formula; space group; case; measured; functional; remark; result
TlPa3O8; R-3m, #166; -; -; r2SCAN+rVV10; -; "density 9.50 g/cm³; energy above competing phases 48 meV/atom; cohesive energy 7.27 eV/atom"
KGeP; R3m; (11-20) surface, slab: large; -; the study of adsorption in HSE06 (starting from r2SCAN's structures); -; adsorption energy of H by HSE06 -0.42 eV
MgZnGeSeBrCl3; P3m1, #156; start: r²SCAN; -; G₀W₀@r2SCAN; -; "least direct gap by G0W0 from r2SCAN 3.85 eV; excess of the least direct gap over the band gap by G0W0 from r2SCAN 0.26 eV"
LiGaO2; I41/amd; -; LiGaO2 (Pna21): band gap 5.2 eV; r2SCAN+rVV10; -; calculated band gap 4.25 eV
AuInS2; P42/m; -; -; HSE06+D3; -; volume 26.7 Å³ per atom
MoPt3; C2/m, #12; -; -; r²SCAN; -; "density 18.64 g/cm³; energy above competing phases -1 meV/atom; cohesive energy 5.99 eV/atom; states at Fermi level 0.64 per eV per atom"
AgAlSnSe4; I-4, #82; -; -; HSE06; -; formation energy -0.61 eV per atom
Sr3YbCl8; Pm-3m, #221; ISPIN = 1; -; HSE06+D3; -; formation energy -2.79 eV per atom
ordered Ta7Te3.5Se9.5; R3, #146; -; -; r²SCAN; -; net magnetic moment 0.00 μB per atom
K2Sc12Ge3P2S10; C2/m, #12; -; -; r²SCAN; -; "surface energy of the lowest termination of the easiest face 0.35 J/m²; work function of the lowest termination of the easiest face 0.97 eV"
YNi4Si; Cmmm; (001) surface; -; r²SCAN; on the YNi2 side of (001), nearest to Ni; "barrier to splitting adsorbed NH3 in r2SCAN 0.76 eV; transition-state energy for splitting NH3 in r2SCAN -0.18 eV; energy of NH3's fragments side by side in r2SCAN -1.91 eV"
Sr5V3O13; P-3, #147; ISPIN = 1; -; r2SCAN+U; -; volume 15.2 Å³ per atom